First-principles data

With PET-MAD-S 1.6 (machine-learned potential), we obtain for AuSn2 in I4/mmm (-1.2% biaxial strain in the (001) plane) an E(ε) − E(0) of 1.331 meV/atom and an average in-plane normal stress (+ tensile, − compressive) of -0.777 GPa.
With PBEsol, we obtain for a nanosheet of BiSbTe3 (-0.75% biaxial strain in its plane) an E(ε) − E(0) of 0.868 meV/atom and an avg. in-plane σ2D (tension > 0) of -0.572 N/m.
Calculations on In3GaSe4 in I-42m (-1.5% uniaxial strain along [001]) with r²SCAN yield an E(ε) − E(0) of 1.363 meV/atom and a stress along the uniaxial loading direction (positive for tension) of -1.041 GPa.
Calculations on Cu2InAlSe4 in I-4 (+3% uniaxial strain along [100]) with PET-OMat-S (machine-learned potential) yield an E(ε) − E(0) of 2.748 meV/atom and a stress along the uniaxial loading direction (positive for tension) of 1.275 GPa.